DFT results

Sc4ZrN4 (I4/m) / hybrid DFT (HSE06) / computed energy gap: 0.0 eV
NiAs-type AlAs (P6₃/mmc), ε_biax = +1.2% in the (0001) plane / r²SCAN-L / computed energy gap: 0.0 eV; vs measured: unstrained AlAs (F-43m): band gap 2.15 eV (300 K)
tetragonal Al₄Nb₅TiW₂ (I4mm), sheared by +2.4% between the [110] and [001] axes / r²SCAN+SOC / D(E) averaged from about 0.4 eV below to about 0.4 eV above EF: 0.670 states/eV per atom / ΔE vs. the undeformed cell: 2.049 meV per atom / shear stress τ: 1.674 GPa
tetragonal AgBaLaO₄ (I4mm) / r²SCAN+D4 / formation energy: -2.2 eV per atom
TiW2Mo2C5 (P3m1) / HISS / D(E) averaged from about 0.2 eV below to about 0.2 eV above EF: 0.218 states/eV per atom / spin polarization near EF: 32.02 % / maximum site-projected spin moment: 0.345 μ_B
HfTaAl2 (P4/mmm) / DFT (PBEsol) / lowest zone-centre optic mode frequency (negative when imaginary): 161.3 cm⁻¹
monoclinic S₂Te (C2) / PET-OMAD-S+D3(BJ) (machine-learned potential) (remark: doubtful: it relaxed to a cell whose proportions differ from the given one's by over 8%) / average volume per atom: 22 A^3/atom
rhombohedral AlBP₂ (R3m), sheared by +3.6% between the [1-100] and [0001] axes / DFT-LDA / ΔE vs. the undeformed cell: 3.826 meV per atom / shear stress τ: 2.158 GPa